Formula	System	Theory	Remark	Transition-state energy referenced to the vapor-phase reactant [eV]
the reaction NH3* → NH2* + H* on Mo(321) precovered with 2.4 (Cp) per nm²	1.67 nm² cell	optB88-vdW//rev-vdW-DF2	the same calculation in rev-vdW-DF2 missed its lab check on clean surfaces' barriers; the layer has a lower arrangement that the search missed; any barrier to entering the layer is left out	0.05
decomposition of surface-bound HCHO to surface-bound HCO and H on Ru(0001) with 9.8 coadsorbed CO per nm²	surface cell area 1.02 nm²	RPBE//rev-vdW-DF2	any barrier to entering the layer is left out	0.47